First-principles data

formula & symmetry & theory & longest Ta–X distance (X = first-shell neighbor) [angstrom] \\
\hline
NbTaHfC$_{3}$ & Imm2, no. 44 & r2SCAN & 2.262 \\